DFT results

monoclinic zirconium oxide, calcium–nitrogen complex (CaZr–NO), charge +1, at a 3-fold site of O, C1 symmetry, local vibrational mode: the only one, mainly a stretch of O-N / r2SCAN meta-GGA (remark: its lab check passed, but had no case like this) / harmonic vibrational wavenumber 1425 cm-1 / harmonic wavenumber after ¹⁴N → ¹⁵N isotopic substitution at the defect N atom 1399 cm-1 / harmonic wavenumber after ¹⁶O → ¹⁸O isotopic substitution of one oxygen atom 1.25 Å from the defect's nitrogen 1388 cm-1
tungstenite (tungsten disulphide) (space group P6₃/mmc), nitrogen–niobium complex (NS–NbW), 2H polytype, at the measured lattice, charge 0, Cs symmetry, local vibrational mode: the 2nd highest of 5 / HSE06 hybrid DFT / harmonic vibrational wavenumber 598 cm-1
clean Ir(111), band of the rock of CH2 bonded to C and Zn (mixed with the rock of CH3 bonded to C; one mode per cell) at the reacting site after the step ZnEt2 → ZnEt* + Et*, 1.0 nm² surface cell / rev-vdW-DF2 (remark: such values missed their lab check in r2SCAN+rVV10; the product may have lower forms) / ω_harm 610 cm-1
a-InGaZnO₄ (6.9 OH/nm²), band of the Ga-O stretch of O bonded to Ga, In and Zn (mixed with the Zn-O stretch of O bonded to two Ga and two Zn; one mode per cell) at the reacting site after the step O-H* + ZnEt2 → O-ZnEt* + C2H6, 1.2 nm² surface cell / rev-vdW-DF2 (remark: such values missed their lab check in r2SCAN+rVV10; one small patch, and a learned potential made the glass; the product may have lower forms; less sure, as it couples to atoms that were held) / ω_harm 492 cm-1
zinc-blende GaAs (space group F-43m), N on As's site next to a vacancy of As, charge +3, Cs symmetry, local vibrational mode: the highest of 3, mainly a stretch of Ga-N / PBEsol at r2SCAN's lattice / harmonic frequency calculated in the 64-atom host supercell with one k-point 526 cm-1
bare Mo(110), band of the C-H stretch of CH3 bonded to N (the higher in wavenumber of 2 such; 2 modes per cell) at the reacting site after the step SiMe3(NMe2) → SiMe3* + NMe2*, 1.1 nm² cell / DFT (PBEsol) (remark: such values missed their lab check in r2SCAN+rVV10; the product may have lower forms) / harmonic band position averaged over modes with intensities as weights 2891 cm-1
rutile GeO2 (space group P42/mnm), Al on Ge's site next to interstitial H, charge 0, C1 symmetry, local vibrational mode: the 3rd highest of 4, a bend or wag of H across its bond to O / PBEsol at r2SCAN's lattice (remark: may lie within the host's longitudinal optical band) / harmonic vibrational wavenumber 882 cm-1
hydroxylated α-cristobalite SiO₂(101) (single silanols, 4.9 OH/nm²), band of the O-H stretch of weakly hydrogen-bonded OH bonded to Si (2 modes per cell) at the reacting site after the step O-H* + HfCl4 → O-HfCl3* + HCl, 1.6 nm² surface cell / r2SCAN+rVV10 (remark: such values missed their lab check in r2SCAN+rVV10; the product may have lower forms) / harmonic band position averaged over modes with intensities as weights 3780 cm-1 / harmonic frequency with H replaced by D 2754 cm-1